Computed values

When a neutral O interstitial in ordered Mg0.125Cd0.5Zn0.375O in P3m1 (calculated in a cell of 48 atoms) is calculated with r2SCAN, the largest atomic shift in the host crystal is 0.966 Å.

We ran LDA on Sc5Ag4In in P4/mmm (remark: doubtful: it includes the strain energy of another functional's geometry) and found that its formation enthalpy is -0.38 eV/atom.

We ran r2SCAN on Sc substituting for Ti in TiS in P63/mmc (1 in 18) and found that its substitutional energy is -0.63 eV.

When BaPb4Te5 in Immm is calculated with HSE06, the unit-cell parameter a is 4.674 Å, the cell length b is 6.631 Å, the c lattice constant is 23.49 Å, the D_calc is 7.318 g/cc, the mean nearest-neighbour distance is 3.251 Å and the mean interatomic distance between tellurium and its 6 nearest neighbouring atoms is 3.316 Å.